Computed values

Cu3 O8 P2 [R3] | r2SCAN | pressure coefficient of the band gap dE_g/dP 10.4 meV/GPa | calculated hydrostatic deformation potential of the gap (dE_g/dlnV) -0.66 eV | calculated direct-gap volume deformation potential a_V -1.21 eV | volume scaling exponent of the magnetic moment 0.03 | modulus of hydrostatic compression 63.7 GPa